Relaxed structures from a DFT study of the reaction O-AlMe(OiPr)* + H2O → O-Al(OH)(OiPr)* + CH4 (co-reactant's ligand exchange; following O-H* + AlMe2(OiPr) → O-AlMe(OiPr)* + CH4; the grafted Al is bonded to one O and one OH of the surface) on hydroxylated hexagonal La2O3(0001), with 10.0 OH per nm²

They can include metastable forms and reference structures, such as a clean host or a free molecule. Learned potentials proposed many of the starting structures, and made any amorphous part.

A slab (AlC3H19La36O62), relaxed in r2SCAN+rVV10 with the first 45 atoms held:
121
Lattice="11.7859 0 0 -5.893 10.2069 0 0 0 27.5" pbc="T T F"
O 1.963 1.134 6
O 5.891 1.134 6
O 9.82 1.134 6
O -0.001 4.536 6
O 3.927 4.536 6
O 7.856 4.536 6
O -1.966 7.938 6
O 1.963 7.938 6
O 5.891 7.938 6
La -0.001 2.267 6.603
La 3.928 2.267 6.603
La 7.856 2.267 6.603
La -1.965 5.67 6.603
La 1.963 5.67 6.603
La 5.892 5.67 6.603
La -3.93 9.072 6.603
La -0.001 9.072 6.603
La 3.928 9.072 6.603
O 3.926 0 8.106
O 7.855 0 8.106
O 11.784 0 8.106
O 1.962 3.402 8.106
O 5.891 3.402 8.106
O 9.82 3.402 8.106
O -0.002 6.805 8.106
O 3.926 6.805 8.106
O 7.855 6.805 8.106
La 1.96 1.131 9.585
La 5.888 1.131 9.585
La 9.817 1.131 9.585
La -0.005 4.533 9.585
La 3.924 4.533 9.585
La 7.853 4.533 9.585
La -1.969 7.936 9.585
La 1.96 7.936 9.585
La 5.888 7.936 9.585
O -0.004 2.265 10.241
O 3.924 2.265 10.241
O 7.853 2.265 10.241
O -1.968 5.668 10.241
O 1.96 5.668 10.241
O 5.889 5.668 10.241
O -3.933 9.07 10.241
O -0.004 9.07 10.241
O 3.924 9.07 10.241
O 5.891 1.039 12.008
O 9.883 1.169 12.037
O 5.89 7.951 11.963
O 1.894 1.17 12.054
O 4.005 4.562 12.085
O 7.788 4.583 12.098
O -1.949 7.893 12.138
O 1.914 7.884 12.149
O -0.004 4.562 12.24
La 3.929 2.213 12.681
La 7.862 2.224 12.676
La 2.063 5.615 12.735
La -0.016 9.066 12.663
La 3.97 9.098 12.736
La -0.007 2.251 12.785
La -2.055 5.625 12.761
La 5.887 5.802 12.754
La -3.992 9.096 12.77
O 5.909 2.743 14.231
O 2.6 3.212 14.344
O 9.26 3.234 14.291
O 4.046 7.194 14.279
O 5.813 9.913 14.26
O 3.649 0.207 14.449
O 8.117 0.184 14.397
O -4.091 7.296 14.364
H 5.893 3.636 14.67
O -0.019 8.679 15.016
O -1.744 5.847 15.149
O 1.693 5.798 15.093
O 5.903 5.159 15.219
O 0.046 2.4 15.305
La 5.927 0.775 15.744
La 9.828 1.33 15.716
La 2.058 1.397 15.791
La 2.071 7.949 15.796
La 5.829 7.859 15.802
La 8.083 4.606 15.871
La 3.721 4.655 15.862
La -2.075 8.007 15.952
La -0.022 4.646 16.179
O 7.579 2.28 16.746
O 4.285 2.337 16.754
O 4.02 9.373 16.823
O -4.185 9.438 16.889
O 3.89 6.574 17.231
O -1.879 3.634 17.34
O 7.871 6.64 17.272
O 0.025 6.873 17.257
O 1.878 3.578 17.367
O -1.13 9.693 17.584
H 7.798 2.093 17.669
H 4.256 2.337 17.715
O 1.524 9.613 17.699
H -4.146 9.06 17.773
H 9.643 3.07 18.075
H 3.838 6.977 18.112
H 0.03 7.238 18.145
H 0.626 9.534 18.079
H -1.763 10.146 18.146
H 7.869 6.537 18.229
H 2.042 3.591 18.313
Al 3.19 9.658 18.329
H 0.052 2.205 18.626
H 0.196 0.447 18.822
O 9.398 1.104 18.869
C -0.034 1.382 19.342
O 3.579 8.411 19.475
C 10.342 1.335 19.915
H -1.697 3.487 20.013
H 0.709 1.53 20.13
H 3.141 8.296 20.315
H 10.29 0.498 20.627
C 9.984 2.611 20.66
H 8.953 2.564 21.015
H -1.146 2.75 21.522
